Calculated properties

Compound, Symmetry, Case, Functional, Result
Al1 Au1 La1, "Imm2, no. 44", "point defect Va_{La}^{0} (12-fold site), 24-atom supercell, elemental reference states", r²SCAN, formation energy 3.13 eV
Cd1 F6 Mn1 Tl2, "Fm-3m, no. 225", -, mTASK, largest spin moment on one atom 4.725 μB